Calculated properties

[PBEsol ΔSCF on r²SCAN+rVV10 geometries] adsorbate-free W(110), surface W atom (bonded to H and 10 W, and to C and Si of the adsorbate; 0.1 Å above the adsorbate-free surface's top heavy atom; one of 2 alike) beside reacted SiMe3Cl (split into C3H9Si (on W) and Cl (on W)), at a coverage of 0.88/nm² (remark: its lab check passed, but had no case like this; other products may be lower): tungsten 4f7/2 electron binding energy below the Fermi level after calibration against a single experimental peak = 31.33 eV, W 4f7/2 BE shift from the substrate signal = -0.06 eV